* TiNb₂Ru₃(101̄0) surface in P3̄m1, #164, t_film = 7.6 Å: r²SCAN+SOC D(E) averaged from about 0.2 eV below to about 0.2 eV above E_F 0.761 states/eV per atom
* WMoSSe₃ in Pmm2, #25, neutral S-on-Se antisite defect (SSe) (site 2 of 3), 48-atom simulation cell, with respect to the elemental phases: DFT-LDA (remark: doubtful: it includes the strain energy of another functional's geometry) energy of formation -0.7 eV
* Co4Pt4Ni in I4/mmm: GGA-PBEsol bulk modulus K 252 GPa
* half-Heusler TiNiSb, Co at the Ni position (CoNi), on 1 of 8 sublattice sites: r²SCAN unit cell dimension a 5.904 angstrom, mean distance between the dopant and its 8 nearest neighbours 2.535 angstrom, change in average atomic volume -0.356 %
* Zr₆FeAs₂ in P6̄2m, #189: GGA-PBEsol volume 19 Å3/atom
* MgB(112̄0) surface in R3̄m, #166, t_film = 7.8 Å: WC D(E) averaged from about 0.2 eV below to about 0.2 eV above E_F 0.283 states/eV per atom
* Ba3Al2GeSi, (100) film, about 11 Å thick (on the ordered crystal's own axes): HSE work function Φ 3.1 eV
* Y2NiZn, (110) film, about 10 Å thick, with Cu for the outermost Y: HSE work function Φ 4.0 eV
* Na₂CdBr₂Cl₂ in Cmmm, #65: DFT-LDA ΔE_f -1.6 eV atom⁻¹
* In₄PAsSb₂ in I4̄2m, #121, neutral Sb vacancy (VSb), 32-atom simulation cell, with respect to the elemental phases: PET-OMat-S+D3(BJ) (machine-learned potential) energy of formation 2.0 eV
* Sc₂AuGa₃ in P3m1, #156, neutral Sc-on-Au antisite defect (ScAu), 36-atom simulation cell, with respect to the elemental phases: GGA-PBEsol energy of formation 2.2 eV
* scheelite-type HfGeO₄, W at the Ge position (WGe), on 1 of 4 sublattice sites: HSE substitutional energy 1.1 eV
* CrSiTe₃ in R3̄, #148, 2D sheet, thickness 1 layer: rev-vdW-DF2 largest local magnetic moment (spin contribution) 3.024 μ_B
* Al₄P₃As in Pmm2, #25, neutral As vacancy (VAs), 32-atom simulation cell, with respect to the elemental phases: SevenNet-l3i5 (machine-learned potential) energy of formation 3.7 eV
* SnSeTe(110) surface in C2/m, #12, t_film = 7.6 Å: r²SCAN (remark: doubtful: it includes the strain energy of another functional's geometry) γ_surf 0.3 J/m^2
* Mg₃Y₃Ir₂Zn in P31m, #157, neutral Y vacancy (VY), 27-atom simulation cell: r²SCAN+SOC D(E) averaged from about 0.4 eV below to about 0.4 eV above E_F 0.589 states/eV per atom